Simulation summary

compound, space group, theory, largest lasting moment of a d shell in the paramagnet [μB], largest instantaneous moment of a d shell [μB]
Nb2Cu3Al, "P6_3/mmc, no. 194", PBEsol+DMFT, 0.415, 1.805